DFT results

crystal & symmetry & method & magnetic moment per atom [μ_B/atom] \\
\hline
K2HfO3 & P6_3/mcm & r2SCAN+rVV10 & 0.00 \\